Task: estimate the DFT (r2SCAN) result for an In atom (bonded to 5 O; 3.96 Å from the defect) at an O vacancy (charge +2; the missing O was bonded to 1 In and 2 Ga; nearest metals Ga at 2.1 Å, Ga at 2.3 Å, Ga at 2.5 Å, In at 2.9 Å and Ga at 2.9 Å) in amorphous In-Ga-Zn oxide (In:Ga:Zn = 1:4:1) (remark: not checked against measurements; a learned potential made the glass; without the cell's charged background, about 0.2 eV higher per unit of positive charge; with the core hole its sign may differ).
Answer: initial-state In 1s binding energy relative to the average for indium in the defect-free film 0.15 eV and initial-state contribution to the In 1s binding energy shift, referenced to the same atom with no defect present 0.14 eV

Task: estimate the HSE06 on r2SCAN geometries result for an O atom (bonded to 1 Ga and 2 Zn; 3.75 Å from the defect) at an O vacancy (charge +2; the missing O was bonded to 1 In, 1 Ga and 1 Zn; nearest metals In at 2.3 Å, Zn at 2.4 Å, Ga at 2.7 Å, Zn at 2.9 Å and Zn at 3.5 Å) in InGaZnO$_4$ (amorphous, low density, 4.75 g/cm³) (remark: such values missed their lab check; a learned potential made the glass; includes a lasting rearrangement of the glass).
Answer: C_Q (e²qQ/h) of ¹⁷O 4.86 MHz

Task: estimate the B2GP-PLYP-D3(BJ)//ωB97X-D3(BJ) result for gaseous Y(EtCp)2⁻ (singlet, anion of: bis(ethylcyclopentadienyl)yttrium).
Answer: S–T gap E$_{triplet}$ − E$_{singlet}$ (without ZPVE) 0.11 eV

Q: What does r2SCAN ΔSCF on r2SCAN+rVV10 geometries give for a C atom (bonded to 3 H and Al) of intact adsorbed AlMe2Cl on bare monoclinic-phase HfO$_2$ ($\bar{1}$11) substrate (θ = 0.76 nm⁻²) (remark: not checked against measurements)?
A: The C 1s XPS chemical shift vs. gas-phase Al(CH3)2Cl (its C bonded to 3 H and Al) is -1.45 eV, the initial-state part of the C 1s shift (relative to C bonded to 3 H and Al in gaseous AlMe2Cl) is -0.53 eV and the final-state (screening) part of the C 1s shift (relative to C bonded to 3 H and Al in gaseous AlMe2Cl) is -0.92 eV.

Task: estimate the r2SCAN on r2SCAN+rVV10 geometries result for a Sn atom (in C6H17N3Sn; bonded to 3 N, and to O of the surface) of the adsorbed product of the step O-Sn(NMe2)3* + H → O-Sn(NMe2)2(NMeCH2)* + H2 (earlier: Sn(NMe2)4 binds at O-H and loses NMe2 as HNMe2) on α-cristobalite SiO2(101) with 4.9 single silanols per nm² (coverage 0.61 per nm²) (remark: the product may have lower forms; less sure, as electrons probably drifted into a level that the hole pulls down).
Answer: Bader charge of Sn with the core hole (hole charge included) 2.35 e and core-hole-induced increase in the adsorbate's Bader electron count (overestimates CT) 0.17

Q: What does PBEsol + Kubo-Greenwood give for randomly placed interstitial C atoms in Rh (space group Fm-3m) (5.8 per 100 lattice sites, atoms at rest, averaged over directions) (remark: not checked against measurements)?
A: The ρ$_0$ is 9.3 μΩ-cm and the ratio of residual resistivity ρ$_0$ to defect content is 1.6 μΩ cm per % of sites.

Task: estimate the r2SCAN+rVV10 result for the etch reaction NiCl2(s) + 2 iPrOH(g) → Ni(OiPr)2(g) + 2 HCl(g) of NiCl$_2$ bulk phase (space group R-3m).
Answer: overall reaction energy, normalised to the number of atoms removed 3.94 eV

Task: estimate the HSE06 on r2SCAN+rVV10 geometries result for antipolar orthorhombic (Pbca) HfO2 with Y on 6.25% of the cation sites, Sc on 6.25% of the cation sites and compensating vacancies on 3.12% of the O sites (stress-free, one quasi-random Hf28Y2Sc2O62 cell) (remark: not checked against measurements).
Answer: energy of the highest filled state with respect to the polar Pca2_1 phase's, with the anions as the alignment reference -0.12 eV and lowest unoccupied level relative to that of the polar Pca21 phase, aligned at the anions 0.28 eV

Task: estimate the r2SCAN+rVV10//rev-vdW-DF2 result for the reaction Mo(CH3NCH2)* → Mo* + CH3NCH2* on Si-terminated tetragonal MoSi2(112) (remark: the same calculation in rev-vdW-DF2 missed its lab check; no saddle was found on the path).
Answer: barrier along the proposed path, relative to the adsorbed reactant 1.57 eV

Q: What does RPBE give for the N-doped asymmetric (10 $\bar{6}$ $\bar{4}$ 1)/(8 $\bar{6}$ $\bar{2}$ $\bar{9}$) grain boundary (70°) in hcp Ru (energetically lowest configuration sampled, 3.97 solute atoms per square nanometre) (remark: not checked against measurements; the solute changed the boundary's structure; a lower structure may exist)?
A: The segregation energy from its most stable site in bulk Ru, mean per solute atom (negative if bound) is -1.85 eV.

Task: estimate the harmonic transition-state theory on optB88-vdW//rev-vdW-DF2 result for the reaction Al(CH3)2I* → Al(CH3)2* + I* on Mo(110) (remark: the same calculation in rev-vdW-DF2 missed its lab check on barriers; the path may rise further; only an estimate, as no saddle converged; a reactant or product has no intact minimum).
Answer: common logarithm of the rate constant of the back reaction in s⁻¹ per site, at 300 °C and unit coverages -5.7

Task: estimate the hybrid DFT (HSE06) result for an adatom of Ru on free-standing monolayer h-BN (remark: the conduction band edge is a weakly bound state; such values missed their lab check).
Answer: charge-state transition level (0/+1) under the CBM 4.34 eV and charge-state transition level (-1/0) under the CBM 0.74 eV

Q: What does rev-vdW-DF2 give for silicon replacing one nickel atom 1.6 Å beneath the NiSi(010) surface terminated by nickel and silicon (shortest axis b, longest axis c) (remark: metastable, as a structure with a displaced host atom lies lower)?
A: The z(Si) − z(top atoms of clean surface) is -1.21 Å, the Si offset from the lattice site is 0.45 Å, the d(Si–nearest Si) is 2.39 Å, the distance from the silicon atom to its nearest nickel neighbor is 2.40 Å, the Bader charge on Si is 0.08 e and the largest host-lattice atomic displacement u$_{max}$ is 0.54 Å.

Q: What does r2SCAN+rVV10 give for one triplet O2 molecule in Si$_4$O$_5$N$_2$ in the amorphous state (at one cell's bottleneck, in a ring of 7 Si, 3 N and 4 O atoms, centred 2.1 Å from the nearest atom of the undisturbed glass, closest contact O to O 2.40 Å, at the transition state) (remark: a learned potential made the glass; the search can miss sites where the gas takes an electron or reacts)?
A: The ω$_{harm}$ of the guest (highest mode, fixed host) is 1580 cm-1, the harmonic vibrational frequency of the guest's 2nd highest mode with the glass atoms frozen is 350 cm-1, the 3rd highest harmonic eigenfrequency of the guest with the glass immobilised is 310 cm-1, the 4th highest harmonic eigenfrequency of the guest with the glass immobilised is 230 cm-1 and the 5th highest harmonic eigenfrequency of the guest with the glass immobilised is 180 cm-1.

Task: estimate the DFT (r2SCAN) result for H migration by the interstitial mechanism in wurtzite ZnO (space group P63mc) (path: the lowest for long-range travel, charge +1) (remark: a rival form or path lies close; not checked against measurements).
Answer: E$_m$(ΔV/V$_0$ = -1.5%, hydrostatic strain) 0.643 eV, E$_m$(ΔV/V$_0$ = +1.5%, hydrostatic strain) 0.785 eV, diffusion barrier at -2% equibiaxial strain in the (001) plane 0.739 eV, diffusion barrier at +2% equibiaxial strain in the (001) plane 0.700 eV, activation energy for migration in the most favorable orientation, uniaxially stressed along [100] to -1% strain 0.719 eV and activation energy for migration in the most favorable orientation, uniaxially stressed along [100] to +1% strain 0.713 eV

Task: estimate the HISS result for an In dangling bond (backed by two P and one O) near the interface of HfO2 on In-terminated InP(001) (0.9 Å into the InP from interface 2, the lower cation-terminated (001) face of InP against HfO2, total charge +1, reaction: In-H + H in a bond of the channel → bare In + H2) (remark: one path at one site in one model; the bonds that change differ from those named; the reactants have a lower arrangement; not checked against measurements).
Answer: energy of the initial configuration referenced to the lone neutral dangling bond, a free H$_2$ molecule and a hole at the InP VBM -1.03 eV

Q: What does B2GP-PLYP-D3(BJ)//ωB97X-D3(BJ) give for the gas-phase dissociation WCl2 → WCl + Cl (remark: not checked against measurements; a ground state's spin is unsure)?
A: The bond dissociation energy at 0 K is 4.59 eV.

Q: What does r2SCAN+rVV10 give for a shorted capacitor of wurtzite ZnO (0001) between Ta-ended TaN(111) electrodes (8 cation planes thick, rock-salt TaN strained to fit the film, single domain) (remark: this method missed its lab check; an interface reacted; sensitive to the k-mesh; carriers spilled into the film in r2SCAN+rVV10, so barriers and fields reflect a pinned band edge, not the interface; includes any change in the interface's bonding)?
A: The electron barrier change ΔΦ$_n$ upon polarization switching (away from the electrode minus toward it) is -0.01 eV, the n-type Schottky barrier shift for P away from the electrode relative to P toward it, rescaled to a thick ferroelectric layer is -0.01 eV and the effective screening length of the metal–ferroelectric interface is 0.000 Å.

Q: What does scalar-relativistic PBE0 give for the Mg + Pt system (two neutral atoms in free space) (zero of energy at infinitely separated atoms, lowest electronic state obtained) (remark: not checked against measurements; lacks spin-orbit coupling, which matters here)?
A: The interatomic potential energy U(r) at r = 1.5 Å is 10.32 eV, the interatomic potential energy U(r) at r = 1.6 Å is 5.739 eV, the interatomic potential energy U(r) at r = 1.8 Å is 0.740 eV, the interatomic potential energy U(r) at r = 2 Å is -1.295 eV and the interatomic potential energy U(r) at r = 2.2 Å is -1.924 eV.

Task: estimate the optB88-vdW//r2SCAN+rVV10 result for MoF6 adsorbed on a full inhibitor layer of bis(dimethylamino)dimethylsilane (bound by SiMe2(NMe2)2 → SiC4H12N* + C2H6N*; 1.1 per nm²) on bare TiN(100) surface (A = 1.78 nm² per cell) (remark: not checked against measurements; its electronic state is in doubt).
Answer: molecular adsorption energy (negative if bound) -4.56 eV

Task: estimate the scalar-relativistic Hartree-Fock result for the H + Pb system (two neutral atoms in free space) (unrestricted formalism, lowest electronic state obtained) (remark: unlike r2SCAN's).
Answer: net number of unpaired electrons at 0.9 Å 3

Q: What does RPBE//rev-vdW-DF2 give for the reaction Al(CH3CH(CH2)CH3)2(Me-amd)* → Al(CH3CH(CH2)CH3)(Me-amd)* + CH3CH(CH2)CH3* on Al-terminated RuAl(100) (Me-amd: N,N'-dimethylacetamidinate) (remark: the reactant is unbound in this method, so this means little)?
A: The activation energy from the adsorbed reactant is 0.44 eV.

Task: estimate the rev-vdW-DF2//r2SCAN+rVV10 result for the reaction GeH3* → GeH* + H2(g) (elimination from an adsorbed fragment; the group's H leaves with one of its own H atoms) at two bonded surface atoms (Si-GeH3 and Si-H) on hydrogen-passivated silicon (110) surface outside the reaction site (A = 1.25 nm² per surface cell) (remark: not checked against measurements; a higher saddle may lie on the way; the saddle covers only part of the step; the surface rearranged as it relaxed).
Answer: activation energy E$_a$ 1.53 eV and barrier for the back reaction of the adsorbed products 0.53 eV

Q: What does r2SCAN on r2SCAN+rVV10 geometries give for N-bound H⁺ at the 180° (10$\bar{1}$0) DW in wz-AlN (IDB*-type inversion domain wall (zigzag), defect in the +1 charge state, areal defect density 1/93 Å⁻², flat-wall migration) (remark: not checked against measurements)?
A: The E$_b$ of the pristine domain wall (same wall area) is 3.110 eV.

Task: estimate the ωB97M-V/SMD//B3LYP-D4 result for the aqueous cleavage of the Ge-Ge bond of GeF3-GeH3 (a cluster model of germanium) by water (3 further explicit waters, in pure water, a second alternative to the lowest path found, associative path) (remark: this method missed its lab check; rough, as a constrained structure stands in for a saddle; ωB97M-V's barriers for Ge and SiGe are far above those from measured etch rates).
Answer: maximum Gibbs energy rise from the reactants or any minimum to a later transition state at 25 °C 201.0 kJ mol⁻¹

Task: estimate the hybrid DFT (HSE06) result for a silicon-on-molybdenum substitution in 2H-molybdenum ditelluride (space group P6$_3$/mmc) (remark: a charge may not be stable).
Answer: lowest value of q among the stable charge states -2 e

Task: estimate the LAK on r2SCAN geometries result for an O atom (bonded to 3 Ga at 1.90 to 2.05 Å) in amorphous Ga2O3 (defect-free, quenched sample 3) (remark: such values missed their lab check; a learned potential made the glass).
Answer: C_Q (e²qQ/h) of ¹⁷O 3.36 MHz

Task: estimate the hybrid DFT (HSE06) result for an oxygen–carbon defect pair (O$_{i}$–C$_{Al}$) in corundum (aluminium oxide) (charge 0, spin 1/2, about C1 symmetry, nucleus: O with 3 Al at 1.82 to 1.88 Å and 1 O at 1.84 Å, with the most spin) (remark: this charge is never the stable one).
Answer: ¹⁷O hyperfine coupling (A$_{xx}$ + A$_{yy}$ + A$_{zz}$)/3 -102 MHz, ¹⁷O anisotropic HFCC A$_{aniso}$ (A∥ = A$_{iso}$ + 2A_aniso) -102 MHz, nuclear quadrupole coupling constant of ¹⁷O -7.93 MHz, asymmetry of the EFG tensor 0.35, site spin magnetisation (Voronoi-cell integration) 0.591 electrons and spin-up minus spin-down s occupation in the atom's PAW sphere 0.016 electrons

Q: What does ωB97M-V//ωB97X-D3(BJ) give for electron-impact ion-pair formation from gas-phase CHClBr$_2$ giving CClBr$_2$⁺ and H⁻ (remark: not checked against measurements)?
A: The E$_{th}$ (thermochemical, 0 K) is 11.05 eV.

Q: What does ωB97M-V//ωB97X-D3(BJ) give for the gas-phase ion-pair formation e⁻ + Se(OEt) → Se⁻ + OEt⁺ (rearranged) + e⁻ (remark: not checked against measurements)?
A: The E$_{th}$ (thermochemical, 0 K) is 6.63 eV.

Task: estimate the scalar-relativistic r2SCAN result for the H + Hf system (two neutral atoms in free space) (zero of energy at infinitely separated atoms, lowest electronic state obtained) (remark: not checked against measurements).
Answer: interatomic potential energy U(r) at r = 0.07 Å 7912.7 eV, interatomic potential energy U(r) at r = 0.1 Å 4514.0 eV, interatomic potential energy U(r) at r = 0.125 Å 3098.9 eV, interatomic potential energy U(r) at r = 0.15 Å 2229.7 eV, interatomic potential energy U(r) at r = 0.2 Å 1247.2 eV and interatomic potential energy U(r) at r = 0.25 Å 754.0 eV

Q: What does r2SCAN on r2SCAN+rVV10 geometries give for a Hf atom (bonded to 4 Cl, and to N of the surface) of intact adsorbed HfCl4 on clean c-TaN(100) with a distorted structure (θ = 0.65 nm⁻²) (remark: the thin slab distorts; the surface is metastable, as it has a lower form)?
A: The Bader atomic charge q(Hf) in the electronic ground state is 1.94 e, the Bader charge of Hf with the core hole (hole charge included) is 1.60 e and the core-hole-induced increase in the adsorbate's Bader electron count (overestimates CT) is 1.22.